DFT results

LiMgP (P-43m); DFT (r2SCAN); fraction of the positive contribution to thermal expansion canceled by modes with negative Grüneisen parameters at 300 K (r2SCAN) 0.00 %; orientationally averaged coefficient of linear thermal expansion αL at 300 K from fully quasiharmonic r²SCAN calculations 18.2 10⁻⁶/K
Ba2TaN3 (C2/c); DFT (r2SCAN); fraction of the positive contribution to thermal expansion canceled by modes with negative Grüneisen parameters at 300 K (r2SCAN) 0.00 %; orientationally averaged coefficient of linear thermal expansion αL at 300 K from fully quasiharmonic r²SCAN calculations 11.1 10⁻⁶/K; r2SCAN thermoelastic relaxation strength Δ at 300 K 11.36 parts per thousand
chalcopyrite CdSiAs2; DFT (r2SCAN); fraction of the positive contribution to thermal expansion canceled by modes with negative Grüneisen parameters at 300 K (r2SCAN) 10 %; orientationally averaged coefficient of linear thermal expansion αL at 300 K from fully quasiharmonic r²SCAN calculations 6.1 10⁻⁶/K
Pm2Ag (P4/mmm); DFT (r2SCAN); fraction of the positive contribution to thermal expansion canceled by modes with negative Grüneisen parameters at 300 K (r2SCAN) 3 %; orientationally averaged coefficient of linear thermal expansion αL at 300 K from fully quasiharmonic r²SCAN calculations 11.8 10⁻⁶/K
perovskite CaHfO3; DFT (r2SCAN); fraction of the positive contribution to thermal expansion canceled by modes with negative Grüneisen parameters at 300 K (r2SCAN) 0.00 %; orientationally averaged coefficient of linear thermal expansion αL at 300 K from fully quasiharmonic r²SCAN calculations 8.2 10⁻⁶/K; maximum directional CTE α_max (r2SCAN, 300 K) 12.2 10⁻⁶/K; lowest linear thermal expansion coefficient in any direction at 300 K (r2SCAN) 2.3 10⁻⁶/K; minimum axial CTE at 300 K (r2SCAN) 2.3 10⁻⁶/K; axial CTE anisotropy Δα (max − min) at T = 300 K, r2SCAN 9.85 10⁻⁶/K; vs experiment: linear thermal expansion coefficient 7.28 10⁻⁶/K (298 to 1273 K)
Ag2SiSe3 (P21/c); DFT (r2SCAN); fraction of the positive contribution to thermal expansion canceled by modes with negative Grüneisen parameters at 300 K (r2SCAN) 2 %; orientationally averaged coefficient of linear thermal expansion αL at 300 K from fully quasiharmonic r²SCAN calculations 18.1 10⁻⁶/K; maximum directional CTE α_max (r2SCAN, 300 K) 23.5 10⁻⁶/K; lowest linear thermal expansion coefficient in any direction at 300 K (r2SCAN) 8.9 10⁻⁶/K; minimum axial CTE at 300 K (r2SCAN) 8.9 10⁻⁶/K
CoNiSi4 (R-3m); DFT (r2SCAN); fraction of the positive contribution to thermal expansion canceled by modes with negative Grüneisen parameters at 300 K (r2SCAN) 0.00 %; orientationally averaged coefficient of linear thermal expansion αL at 300 K from fully quasiharmonic r²SCAN calculations 8.7 10⁻⁶/K
Zr5Al3 (I4/mcm); DFT (r2SCAN); fraction of the positive contribution to thermal expansion canceled by modes with negative Grüneisen parameters at 300 K (r2SCAN) 0.00 %; orientationally averaged coefficient of linear thermal expansion αL at 300 K from fully quasiharmonic r²SCAN calculations 7.9 10⁻⁶/K; absolute deviation of the average CLTE at 300 K from 21 × 10⁻⁶/K, calculated with r²SCAN 13.3 10⁻⁶/K
Hf3Zr5N8 (R-3m); DFT (r2SCAN); fraction of the positive contribution to thermal expansion canceled by modes with negative Grüneisen parameters at 300 K (r2SCAN) 0.00 %; orientationally averaged coefficient of linear thermal expansion αL at 300 K from fully quasiharmonic r²SCAN calculations 7.0 10⁻⁶/K; average αK_T from 300 to 1000 K calculated with r²SCAN 6.26 MPa/K
Cu2MgSiSe4 (Pmn21); DFT (r2SCAN); fraction of the positive contribution to thermal expansion canceled by modes with negative Grüneisen parameters at 300 K (r2SCAN) 7 %; orientationally averaged coefficient of linear thermal expansion αL at 300 K from fully quasiharmonic r²SCAN calculations 10.4 10⁻⁶/K; maximum directional CTE α_max (r2SCAN, 300 K) 12.5 10⁻⁶/K; lowest linear thermal expansion coefficient in any direction at 300 K (r2SCAN) 7.9 10⁻⁶/K; minimum axial CTE at 300 K (r2SCAN) 7.9 10⁻⁶/K
Co7NiSi16 (Fm-3m); DFT (r2SCAN); fraction of the positive contribution to thermal expansion canceled by modes with negative Grüneisen parameters at 300 K (r2SCAN) 0.00 %; orientationally averaged coefficient of linear thermal expansion αL at 300 K from fully quasiharmonic r²SCAN calculations 8.5 10⁻⁶/K; absolute deviation of the average CLTE at 300 K from 21 × 10⁻⁶/K, calculated with r²SCAN 12.8 10⁻⁶/K
InTi3N2 (P63/mmc); DFT (r2SCAN); fraction of the positive contribution to thermal expansion canceled by modes with negative Grüneisen parameters at 300 K (r2SCAN) 0.00 %; orientationally averaged coefficient of linear thermal expansion αL at 300 K from fully quasiharmonic r²SCAN calculations 8.8 10⁻⁶/K
La4CoNi (P21/m); DFT (r2SCAN); fraction of the positive contribution to thermal expansion canceled by modes with negative Grüneisen parameters at 300 K (r2SCAN) 12 %; orientationally averaged coefficient of linear thermal expansion αL at 300 K from fully quasiharmonic r²SCAN calculations 7.4 10⁻⁶/K; thermally induced film stress on silicon per unit temperature difference (from the r2SCAN expansion coefficient) 0.24 MPa/K
NaV2O4 (Pmmn); DFT (r2SCAN); fraction of the positive contribution to thermal expansion canceled by modes with negative Grüneisen parameters at 300 K (r2SCAN) 4 %; orientationally averaged coefficient of linear thermal expansion αL at 300 K from fully quasiharmonic r²SCAN calculations 14.6 10⁻⁶/K; r2SCAN thermoelastic relaxation strength Δ at 300 K 12.52 parts per thousand
MgMn2As2 (P-3m1); DFT (r2SCAN); fraction of the positive contribution to thermal expansion canceled by modes with negative Grüneisen parameters at 300 K (r2SCAN) 0.00 %
KLi3PbO4 (P-1); DFT (r2SCAN); fraction of the positive contribution to thermal expansion canceled by modes with negative Grüneisen parameters at 300 K (r2SCAN) 0.00 %; orientationally averaged coefficient of linear thermal expansion αL at 300 K from fully quasiharmonic r²SCAN calculations 19.3 10⁻⁶/K; product of the modulus of elasticity E and the squared mean coefficient of linear thermal expansion at 300 K from r²SCAN 29.7 J/(m³ K²)
CaTaN2 (R-3m); DFT (r2SCAN); fraction of the positive contribution to thermal expansion canceled by modes with negative Grüneisen parameters at 300 K (r2SCAN) 0.00 %; orientationally averaged coefficient of linear thermal expansion αL at 300 K from fully quasiharmonic r²SCAN calculations 10.0 10⁻⁶/K
Ta4MoC4 (I4/m); DFT (r2SCAN); fraction of the positive contribution to thermal expansion canceled by modes with negative Grüneisen parameters at 300 K (r2SCAN) 0.00 %; orientationally averaged coefficient of linear thermal expansion αL at 300 K from fully quasiharmonic r²SCAN calculations 5.1 10⁻⁶/K
Y3Cu5 (Cmcm); DFT (r2SCAN); fraction of the positive contribution to thermal expansion canceled by modes with negative Grüneisen parameters at 300 K (r2SCAN) 0.00 %; orientationally averaged coefficient of linear thermal expansion αL at 300 K from fully quasiharmonic r²SCAN calculations 18.7 10⁻⁶/K
La2MnPd9 (P4/mmm); DFT (r2SCAN); fraction of the positive contribution to thermal expansion canceled by modes with negative Grüneisen parameters at 300 K (r2SCAN) 0.00 %; orientationally averaged coefficient of linear thermal expansion αL at 300 K from fully quasiharmonic r²SCAN calculations 16.7 10⁻⁶/K
Fe2Ni3 (C2/m); DFT (r2SCAN); fraction of the positive contribution to thermal expansion canceled by modes with negative Grüneisen parameters at 300 K (r2SCAN) 0.00 %; orientationally averaged coefficient of linear thermal expansion αL at 300 K from fully quasiharmonic r²SCAN calculations 12.6 10⁻⁶/K
Sc2InAl2 (P4/mbm); DFT (r2SCAN); fraction of the positive contribution to thermal expansion canceled by modes with negative Grüneisen parameters at 300 K (r2SCAN) 0.00 %; orientationally averaged coefficient of linear thermal expansion αL at 300 K from fully quasiharmonic r²SCAN calculations 15.7 10⁻⁶/K
La2Al2Ge3 (C2/m); DFT (r2SCAN); fraction of the positive contribution to thermal expansion canceled by modes with negative Grüneisen parameters at 300 K (r2SCAN) 0.00 %; orientationally averaged coefficient of linear thermal expansion αL at 300 K from fully quasiharmonic r²SCAN calculations 12.3 10⁻⁶/K
hexagonal K3Bi (P63/mmc); r²SCAN+rVV10; fraction of the positive contribution to thermal expansion canceled by modes with negative Grüneisen parameters at 300 K (r2SCAN) 9 %; adiabatic temperature change with pressure dT_ad/dP (300 K, r2SCAN with dispersion) 25.63 K/GPa